Computed values

At the optB86b-vdW level, Sr2PbB3P3O15 (space group C2, monoclinic) (remark: doubtful: it includes the strain energy of another functional's geometry) shows an energy of mixing from PbBPO5 and SrBPO5 in the P3221 structure of -0.105 meV/atom.